Computed values

| Compound | Symmetry | Theory | Remark | Result | experiment |
|---|---|---|---|---|---|
| γ-barium pentafluoroaluminate | - | hybrid DFT (HSE06) | - | calculated direct band gap 9.94 eV; calculated Eg^SOC 9.94 eV | - |
| Ruddlesden–Popper Nd₂Ti₂O₅S₂ | - | hybrid DFT (HSE06) | 4f levels left out | calculated direct band gap 2.02 eV | - |
| MgCN2 | R-3m | hybrid DFT (HSE06) | - | calculated direct band gap 5.90 eV | - |
| tetragonal BaBe₂N₂ | #140 | hybrid DFT (HSE06) | - | calculated direct band gap 2.38 eV | - |
| Ag2HgGeSeS3 | Pc | hybrid DFT (HSE06) | - | calculated direct band gap 1.41 eV | - |
| triclinic Sc₄Hf₃O₁₂ | #2 | hybrid DFT (HSE06) | - | calculated direct band gap 6.09 eV | - |
| monoclinic Ag₂HgSiSeS₃ | #8 | r²SCANh | - | calculated direct band gap 1.50 eV; calculated Eg^SOC 1.29 eV; density 5.57 g cm⁻³; ΔE vs. competing phases 27 meV per atom | - |
| langasite-type STGS | - | hybrid DFT (HSE06) | - | calculated direct band gap 5.90 eV | - |
| Sr3Al2O6 | I4/mmm | hybrid DFT (HSE06) | - | calculated direct band gap 3.87 eV; calculated Eg^SOC 3.65 eV | Sr3Al2O6 (Pa-3): band gap = 6.3 eV |
| trigonal BaMgO₂ | #152 | HSEsol | - | calculated direct band gap 4.86 eV; density 4.88 g cm⁻³; ΔE vs. competing phases 59 meV per atom | - |
| Mg2NbN3 | Cmc21 | hybrid DFT (HSE06) | - | calculated direct band gap 3.96 eV; calculated Eg^SOC 3.79 eV | - |
| cubic TiOSe | #198 | hybrid DFT (HSE06) | - | calculated direct band gap 2.39 eV; calculated Eg^SOC 1.81 eV | - |